When Co2Li3NiO6 (C2/m) is calculated with r²SCAN+U, the mass density is 5.02 g cm⁻³ and the energy above the convex hull of competing phases is 7 meV per atom.
We ran DFT (r2SCAN) on AlCo3 (Fm-3m) and found that its mass density is 7.48 g cm⁻³, its energy above the convex hull of competing phases is 43 meV per atom, its cohesive energy is 4.67 eV/atom and its density of states at the Fermi energy is 0.71 per eV per atom.
We ran r²SCAN+rVV10 on OSn (Pca2_1) and found that its mass density is 5.88 g cm⁻³, its energy above the convex hull of competing phases is 59 meV per atom and its cohesive energy is 4.56 eV/atom. In the lab, OSn (P4/nmm) shows a cohesive energy of 833 kJ/mol (heats of formation). In the lab, OSn (cubic or tetragonal) shows a density of 6.446 g/cm³.
We ran DFT (r2SCAN) on Cs2NpO5Rb (P4/mmm) and found that its mass density is 5.80 g cm⁻³, its energy above the convex hull of competing phases is 14 meV per atom and its cohesive energy is 4.66 eV/atom.
We ran DFT (r2SCAN) on ScTiSiP (Cmcm) and found that its mass density is 3.74 g cm⁻³, its energy above the convex hull of competing phases is 57 meV per atom, its cohesive energy is 5.38 eV/atom and its density of states at the Fermi energy is 0.34 per eV per atom.
We ran DFT (r2SCAN) on BeCu2Os3Sc3 (Imma) and found that its mass density is 10.22 g cm⁻³, its cohesive energy is 5.71 eV/atom and its density of states at the Fermi energy is 0.564 per eV per atom.
We ran r²SCAN+U on Na2Co5I12 (P2/m) and found that its mass density is 4.65 g cm⁻³ and its energy above the convex hull of competing phases is 24 meV per atom.
When CrAsO4 (I41md) is calculated with r²SCAN+U, the mass density is 5.51 g cm⁻³.
When N2U (I4_1/acd) is calculated with DFT (r2SCAN), the mass density is 12.08 g cm⁻³ and the cohesive energy is 6.57 eV/atom. In experiments on N2U (cubic, Fm-3m), the density is 11.73 g/cm³ (theoretical density).
When B2CGdPt2 (I4/mmm) is calculated with DFT (r2SCAN), the mass density is 12.42 g cm⁻³, the energy above the convex hull of competing phases is 37 meV per atom, the cohesive energy is 6.59 eV/atom and the density of states at the Fermi energy is 0.35 per eV per atom.
When MoO3Sm (R3c) is calculated with r²SCAN+U, the mass density is 7.39 g cm⁻³ and the energy above the convex hull of competing phases is 52 meV per atom.
We ran DFT-PBE on CdLuNi4 (F-43m) and found that its mass density is 10.18 g cm⁻³, its energy above the convex hull of competing phases is -52 meV per atom, its cohesive energy is 4.35 eV/atom and its density of states at the Fermi energy is 0.75 per eV per atom.
When F6LiMo (R-3) is calculated with DFT (r2SCAN), the mass density is 3.51 g cm⁻³, the energy above the convex hull of competing phases is -30 meV per atom and the cohesive energy is 4.42 eV/atom.
We ran r²SCAN+U on Ni5O6 (C2/m) and found that its mass density is 5.76 g cm⁻³.
We ran DFT-PBE on HfW2Be3 (P6/mmm) and found that its mass density is 11.15 g cm⁻³, its energy above the convex hull of competing phases is 416 meV per atom, its cohesive energy is 5.56 eV/atom and its density of states at the Fermi energy is 0.59 per eV per atom.
When Ho2LuScS6 (R3) is calculated with r²SCAN+rVV10, the mass density is 5.09 g cm⁻³.